DFT results

compound  symmetry  case  functional  remark  result
bare Si(100) slab with p(2×2) dimer buckling  -  surface Si atom (bonded to 3 Si, and to C of the adsorbate; 0.3 Å below the adsorbate-free surface's top heavy atom) beside intact adsorbed RuCp2, surface coverage 0.85 nm⁻²  r2SCAN+rVV10  partly dissociated, with a bond stretched by over 18%  shortest Si–Si bond length 2.35 Å; d$_{max}$(Si–Si) 2.36 Å; Si(surface)-C(adsorbate) bond distance 1.91 Å
VC  Fm$\bar{3}$m  bound H–vacancy pair, with the vacancy on the C site,, nearest neighbors of H: 6 V  RPBE on rescaled r2SCAN geometries  not checked against measurements; run without spin, though r2SCAN would give the crystal moments  binding energy of interstitial hydrogen to the vacancy excluding ZPE (positive for attraction) 1.62 eV; vacancy trap binding energy for the hydrogen interstitial (attraction positive, r2SCAN ZPVE included) 1.77 eV
BN  F$\bar{4}$3m  (110) antiphase boundary, after in-plane rigid-body translation from the ideal structure, free electron concentration 10×10²⁰ cm⁻³  r²SCAN  -  normal displacement across the fault (positive for expansion) 0.082 Å
surface reaction RuH(PF$_2$)$_2$_ads → Ru(PF$_2$)$_2$_ads + H_ads on single-crystal Ru(0001)  -  -  optB88-vdW//rev-vdW-DF2  this method puts whole depositions too far uphill  Δ$_r$E for separately adsorbed species -0.15 eV